First-principles data

Crystal, Space group, System, Method, Remark, Result
cubic BaCaRuInO₆, #216, -, GGA-PBEsol, not the ground state, magnetic moment per atom 0.30 μB per atom
trigonal Co₂Pb₃, #164, -, GAM, doubtful: it relaxed to a cell whose proportions differ from the given one's by over 8%, magnetic moment per atom 0.53 μB per atom
trigonal MnCu₄In₃, #156, -, PET-OMat-S (machine-learned potential), -, formation energy per atom 0.25 eV atom⁻¹
trigonal Ca₂ZnS₃, #164, -, MACE-MPA-0 (machine-learned potential), -, single-crystal elastic constant C11 84.25 GPa; single-crystal elastic constant C12 63.99 GPa; single-crystal elastic constant C13 39.22 GPa; single-crystal elastic constant C33 109.4 GPa; single-crystal elastic constant C44 24.16 GPa
tetragonal BaLaFeHfO₆, #82, -, GGA-PBEsol, not the ground state; doubtful, hole effective mass (harmonic mean over directions) 0.913 m0
tetragonal Ti₂MoPt, #123, -, r²SCAN, -, density of states within about 0.2 eV of the Fermi energy 0.674 states/eV per atom; shear modulus (VRH average) 52.21 GPa; polycrystalline Young's modulus (Hill) 143.9 GPa; single-crystal elastic constant C13 127.8 GPa; single-crystal elastic constant C33 333.9 GPa; νH 0.378
trigonal Nb₂TiSiC₄, #156, -, GGA-PBEsol, -, density of states within about 0.2 eV of the Fermi energy 0.425 states/eV per atom; shear modulus (VRH average) 48.90 GPa; polycrystalline Young's modulus (Hill) 135.0 GPa; single-crystal elastic constant C11 287.6 GPa; single-crystal elastic constant C12 139.7 GPa; single-crystal elastic constant C13 173.6 GPa
Pt3AgGa2, P4/mmm, -, MS2, -, computed Eg 0.00 eV
orthorhombic Ga₂Al₃As₄Sb, #44, -, GGA-PBEsol, -, atomic volume 24.0 Å3/atom
kesterite-type CZSiS, -, -, r2SCAN+D3(BJ), -, conduction-band effective mass 0.25 m0
trigonal disodium hexafluoroiridate (Na₂IrF₆), #162, +0.5% biaxial strain parallel to (0001), r2SCAN+rVV10, -, maximum spin magnetic moment on a single atom 0.600 Bohr magnetons
tetragonal Ti₂VPtN, #123, -, GGA-PBEsol, -, formation energy per atom -1.15 eV atom⁻¹
orthorhombic HfTi₄N₅, #71, "+1% strain along [010], no Poisson relaxation", GFN1-xTB (tight binding), -, "strain energy 1.602 meV per atom; uniaxial stress (+ tensile, − compressive) 3.651 GPa"
monoclinic Zr₂S₃, #12, -, GFN1-xTB (tight binding), -, density of states within about 0.2 eV of the Fermi energy 2.748 states/eV per atom
NaCu3ZrSe2S2, Cmm2, -, r²SCAN, -, atomic volume 22.0 Å3/atom
Co4Ni4N, I4/mmm, +1.2% uniaxial strain along [001], HSE, -, magnetic moment per atom 1.20 μB per atom
MgHfTiO5, Cmc21, "+2.4% biaxial strain in the (001) plane, other dimensions held", r²SCAN, -, "hole effective mass (harmonic mean over directions) 1.060 m0; strain energy 17.52 meV per atom; average in-plane normal stress (+ tensile, − compressive) 9.363 GPa"
rhombohedral NaFeSb₂O₆, #146, lattice fixed to that of NaFeBi₂O₆, HSE, -, average nearest-neighbour interatomic distance 2.041 Å; avg. NN distance at the Sb site (6 neighbors) 2.209 Å
BaPbIrGe2, I4mm, -, GGA-PBEsol, -, atomic volume 23.2 Å3/atom
monoclinic Pb₂Cd₂SSe₃, #8, P = 3 GPa, r²SCAN, -, computed Eg 0.73 eV
orthorhombic Pb₄SSe₃, #65, -, r²SCAN, -, formation energy per atom -0.68 eV atom⁻¹
monoclinic CeWO₄, #15, -, CHGNet 0.3.0 (machine-learned potential), without LO-TO splitting, top zone-centre optical mode 465 cm⁻¹
tetragonal Rb₃AlF₆, #139, -, rSCAN, -, conduction-band effective mass 0.53 m0
tetragonal VRe₈, #139, -, PET-OMat-S (machine-learned potential), without LO-TO splitting, top zone-centre optical mode 227 cm⁻¹
trigonal Ta₂MoSe₂Te₄, #156, -, DFT-LDA, doubtful: it includes the strain energy of another functional's geometry, formation energy per atom -0.38 eV atom⁻¹
rhombohedral Mg₂HgZnTe₄, #160, -, PBEsol+D3(BJ), doubtful: it includes the strain energy of another functional's geometry, formation energy per atom -0.43 eV atom⁻¹
In3Ga2BSb6, P3m1, "+2% biaxial strain in the (11-20) plane, other dimensions held", r²SCAN, -, "strain energy 8.635 meV per atom; average in-plane normal stress (+ tensile, − compressive) 2.223 GPa"
cubic Pt₇Al, #225, -, GGA-PBEsol, -, atomic volume 14.8 Å3/atom
orthorhombic Cd₄Sn₄Se₇Te, #25, -, HSE, -, computed Eg 0.22 eV
tungsten(IV) sulfide (WS₂), -, "atomically thin sheet, biaxial in-plane strain ε = -0.5%", DFT-LDA, -, computed Eg 1.85 eV
trigonal ZnMg₂S₃, #156, -, PBE0, -, computed Eg 4.41 eV
Sc2HfNiCu2Al3, Ima2, -, r²SCAN, -, formation energy per atom -0.55 eV atom⁻¹